crystal & symmetry & system & theory & result \\
\hline
rhombohedral Y$_{8}$GaSe$_{4}$S$_{3}$ & R$\bar{3}$m & substitutional Cl impurity at the Se site (Cl$_{\mathrm{Se}}$) (site 2 of 2), 1 in every 8 substituted & HSE & substitutional energy 1.2 eV \\
Zr$_{3}$O & - & film, in (11$\bar{2}$0) orientation,, with a thickness of about 11 Å & MVS & WF 3.4 eV \\